Crystal, Symmetry, Theory, Remark, Formation energy [eV/atom]
Hf₂S₂SeTe, #6, rev-vdW-DF2, doubtful: it includes the strain energy of another functional's geometry, -1.4
NiTi₅BSi₂, #38, LDA, -, -0.7